Calculated properties

Fe3Co5 (Amm2), -2.4% biaxial strain in the (001) plane | SevenNet-l3i5 (machine-learned potential) | volume 10.9 Å³/atom
Ge1 Nb1 Si3 W1 (#38), +1.2% biaxial strain in the (100) plane | PET-OMat-S (machine-learned potential) | volume 14.9 Å³/atom